Simulation summary

compound & space group & case & method & remark & result \\
\hline
NbW$_{2}$MoSi$_{8}$ & Cmmm, orthorhombic & - & PET-OMat-S (machine-learned potential) & - & lowest zone-center optical phonon frequency (negative if imaginary) 130.9 1/cm \\
TaMo$_{4}$ & P$\bar{1}$, triclinic & - & r2SCAN+SOC & - & volume 16.0 Å³/atom \\
Mg5Se2Te3 & I-4m2 & - & r2SCAN & - & volume 30.6 Å³/atom \\
Ga$_{3}$AlN$_{3}$P & P3m1, trigonal & - & PBEsol & - & incompressibility 143 GPa \\
Mn$_{4}$Al$_{3}$Si & P4/mmm, tetragonal & +1.5% (001) biaxial strain & LDA & - & magnetization M 0.73 μB/atom \\
GdGa$_{3}$O$_{6}$ & R3, rhombohedral & +2.4% axial strain in the [0001] direction & PBEsol & - & lowest zone-center optical phonon frequency (negative if imaginary) 124.0 1/cm \\
HfTaGa & P4/nmm, tetragonal & - & r2SCAN & - & formation energy per atom -0.40 eV atom⁻¹ \\
WPt2Cu & P4/mmm & - & RPA@r2SCAN & doubtful: it includes the strain energy of another functional's geometry & formation energy per atom -0.27 eV atom⁻¹ \\